[r2SCAN meta-GGA] Re₂Nb₃Sb₂ (I4/mmm, tetragonal): K_0 = 52 GPa
[r²SCAN+rVV10] SiSe₂ (I-42d, tetragonal): K_0 = 28 GPa
[r2SCAN meta-GGA] Al₉Ir₃Sc₂ (Cmcm, orthorhombic): K_0 = 145 GPa
[r2SCAN meta-GGA] Hg₂Mg₁₀B₁₈O₃₉ (Cm, monoclinic): K_0 = 178 GPa
[DFT-LDA] Pt (P6₃/mmc, hexagonal): K_0 = 307 GPa [experiment: Pt (fcc, Fm-3m): bulk modulus = 278.3 GPa]
[r2SCAN meta-GGA] PdNiMo (Pmmn, orthorhombic): K_0 = 244 GPa
[r²SCAN+rVV10] Na2Ga2SiSe6 (I4/mcm): K_0 = 26 GPa
[r2SCAN meta-GGA] MnCrHfO7 (P-3): K_0 = 42 GPa